Computed values

[r²SCAN on HSE06 geometries] diamond (C), F_C, charge -1, spin 1, about C3v symmetry, nucleus: F with 1 C at 1.33 Å, part of the defect, 2.02 Å from the atom with the most spin (remark: in a test radical the isotropic part was over 25% off the all-electron value): ¹⁹F isotropic hfc constant = 17.5 MHz, anisotropic hf coupling A_aniso of ¹⁹F (A∥ = A_iso + 2A_aniso) = -45.8 MHz